First-principles data

bcc V, ε_[111] = +1.5%, uniaxial by PBEsol+DMFT → largest long-lived d-shell local moment in the paramagnetic state 0.311 μ_B, largest instantaneous d-shell magnetic moment 1.927 μ_B, quasiparticle mass renormalization 1.340
PuMg2 (space group Fd-3m) by r2SCAN meta-GGA → volume per atom 26 Å^3/atom